First-principles data

TASK predicts that BaSrMnO4 (No. 107) has a maximum spin magnetic moment on a single atom of 3.041 Bohr magnetons.